Simulation summary

Q: What does r2SCAN+rVV10//rev-vdW-DF2 give for the reaction cyclo[CH(SiCl)CHCHCHCH]* → cyclo[CH(Si)CHCHCHCH]* + Cl* on Si-terminated C49-TiSi2(021) (axes a < c < b) (remark: the same calculation in rev-vdW-DF2 missed its lab check)?
A: The E$_{TS}$ − E$_{IS}$, with the adsorbed reactant as initial state is 0.70 eV.

Task: estimate the optB88-vdW//rev-vdW-DF2 result for δ-Ni$_2$Si(100) (axes b < a < c), Ni-terminated: cyclo[C(CH$_2$)CHCHCHCH]* → cyclo[C(CH)CHCHCHCH]* + H* (remark: the same calculation in rev-vdW-DF2 missed its lab check).
Answer: E$_{TS}$ − E$_{IS}$, with the adsorbed reactant as initial state 1.27 eV and energy of the activated complex relative to the reactant in the gas phase -1.31 eV

Q: What does RPBE//rev-vdW-DF2 give for the decomposition AlH(CH$_3$)$_2$Br* → AlH(CH$_3$)$_2$* + Br* over Al-terminated γ-TiAl(110) (remark: a bond is so stretched that an adsorbate may be little more than its pieces; the barrier may be far too high, as the path may not begin at the reactant's lowest pose; an earlier saddle may be higher)?
A: The E$_{TS}$ − E$_{IS}$, with the adsorbed reactant as initial state is 0.38 eV.

Q: What does RPBE//rev-vdW-DF2 give for the reaction C2H4* → 2 CH2* on Al/Rh-terminated RhAl(110)?
A: The E$_{TS}$ − E$_{IS}$, with the adsorbed reactant as initial state is 2.06 eV and the energy of the activated complex relative to the reactant in the gas phase is 1.61 eV.